r2SCAN+rVV10 predicts that EuPaAs2 (R-3m) has a size of the As NMR quadrupolar coupling CQ of 7.18 MHz and an As NQR frequency ν_NQR (highest line) of 3.59 MHz. r2SCAN predicts that Sr3Au2Al9 (Immm) has a dNN(Au–Al) of 2.60 angstrom, a distance between nearest aluminum atoms of 2.75 angstrom and a dNN(Sr–Al) of 3.23 angstrom. r2SCAN gives CrW3O12 (#1) a dNN(Cr–O) of 1.62 angstrom and a dNN(W–O) of 1.73 angstrom. r2SCAN predicts that Li4TcH5 (#87) has a K0 of 53 GPa.